Calculations on Mo substituting for Ta (site 3 of 3) in VTaC2 (P3) (1 in 9) with optB88-vdW (remark: doubtful: it includes the strain energy of another functional's geometry) yield a substitutional energy of 0.5 eV.
Calculations on a Si dopant on an In site in La₂Ag₄InGa₃ (P-4m2) (1/4 substitution) with PBEsol yield a substitutional energy of -0.1 eV.
With SevenNet-l3i5+D3(BJ) (machine-learned potential), we obtain for V substituting for Ga in chalcopyrite CuGaSe2 (I-42d) (1 in 8) a substitutional energy of 0.9 eV.
With r2SCAN+SOC, we obtain for a N dopant on a Te site in Nb₃Te (Pm-3n) (1/8 substitution) a substitutional energy of 2.7 eV.
With r2SCAN+rVV10, we obtain for Bi substituting for Cu in stannite Cu2HgSiTe4 (I-42m) (1 in 8) (remark: doubtful: it includes the strain energy of another functional's geometry) a substitutional energy of 2.5 eV.
Calculations on a Na dopant on a K site in orthorhombic KNbO₃ (1/6 substitution) with r2SCAN yield a substitutional energy of 0.3 eV.
Calculations on a Pt dopant on an Ir site in Sc₄Ir₂In (R-3m) (1/8 substitution) with PBEsol yield a substitutional energy of -0.6 eV.
Calculations on a Zn dopant on an Ag site (6-fold site) in AgTeO₃ (P2₁/m) (1/8 substitution) with PBEsol yield a substitutional energy of -1.2 eV.
Calculations on a Cd dopant on an Al site (site 4 of 5) in Ti₄CuAl₅ (P3m1) (1/20 substitution) with HSE06 yield a substitutional energy of 0.9 eV.
Calculations on Si substituting for Al in MgLa2Al (P4/mmm) (1 in 8) with AM05 (remark: doubtful: it includes the strain energy of another functional's geometry) yield a substitutional energy of -0.4 eV.
With MACE-MPA-0 (machine-learned potential), we obtain for an I dopant on a Te site (site 1 of 3) in Ta₂Mo₂Se₅Te₃ (P3m1) (1/9 substitution) (remark: doubtful: it includes the strain energy of another functional's geometry) a substitutional energy of 0.0 eV.
With HSE06, we obtain for a Br dopant on a Se site in Cu₃NbSeTe₃ (R3m) (1/4 substitution) a substitutional energy of 1.5 eV.
With OFR2, we obtain for a Re dopant on a Mo site in ZrWMo₂S₈ (P-6m2) (1/6 substitution) (remark: doubtful: it includes the strain energy of another functional's geometry) a substitutional energy of 1.7 eV.
Calculations on a Si dopant on a Ga site (site 4 of 5) in Ga₅AlP₂As₄ (Pmm2) (1/10 substitution) with PET-OMAD-S+D3(BJ) (machine-learned potential) yield a substitutional energy of 0.7 eV.
With LDA, we obtain for Cu substituting for As (6-fold site) in As2Se3 (C2/m) (1 in 12) (remark: doubtful: it includes the strain energy of another functional's geometry) a substitutional energy of 0.9 eV.
Calculations on Cd substituting for W (6-fold site) in W5Si3 (C2/c) (1 in 20) with HSE06 yield a substitutional energy of 3.2 eV.
Calculations on Au substituting for Rh in Zr4RhCu3 (R-3m) (1 in 4) with r2SCAN+SOC yield a substitutional energy of 0.8 eV.
With AM05, we obtain for an In dopant on a Ge site (3-fold site) in Ca₃Pt₂Rh₂Ge₄ (C2/m) (1/12 substitution) (remark: doubtful: it includes the strain energy of another functional's geometry) a substitutional energy of 0.7 eV.
Calculations on a Re dopant on a Cd site in ilmenite-type CdSnO₃ (1/8 substitution) with AM05 (remark: doubtful: it includes the strain energy of another functional's geometry) yield a substitutional energy of 3.4 eV.
Calculations on a vanadium dopant on a Sn site in Ba₃Sn₂O₇ (I4/mmm) (1/4 substitution) with r2SCAN+rVV10 (remark: doubtful: it includes the strain energy of another functional's geometry) yield a substitutional energy of -2.2 eV.
Calculations on a Pb dopant on an As site in LaPtAs (P6₃/mmc) (1/12 substitution) with HSE06 yield a substitutional energy of 2.0 eV.
Calculations on a Zr dopant on a Ti site in TiNbCo₄Al₂ (P-4m2) (1/4 substitution) with OFR2 (remark: doubtful: it includes the strain energy of another functional's geometry) yield a substitutional energy of 0.5 eV.
With rev-vdW-DF2, we obtain for Si substituting for Ge (site 1 of 3) in Ti3Nb3Ge4 (C2) (1 in 12) (remark: doubtful: it includes the strain energy of another functional's geometry) a substitutional energy of -0.4 eV.
With rev-vdW-DF2, we obtain for a Cl dopant on a S site (next to 3 Hf) in HfTaS₂Se₂ (P3m1) (1/8 substitution) (remark: doubtful: it includes the strain energy of another functional's geometry) a substitutional energy of 0.2 eV.